Calculated properties

- Mo diffusion along the coincidence interface of Ir(111) with O-terminated α-quartz SiO2(0001), matched at 13:4 surface cells, rotated by 13.9°, SiO2 strained by -0.4% and -0.4%: PBEsol (remark: the same calculation in r2SCAN missed its lab check; an idealized interface) energy of the substitutional Mo above the most stable state of Mo there 0.00 eV, energy of the pair of substitutional Mo and a vacancy on Ir sites above the most stable state of Mo there 0.57 eV